Computed values

* Al6 As1 P2 Sb3 (Cm): GGA-PBEsol shortest interatomic contact 2.378 Å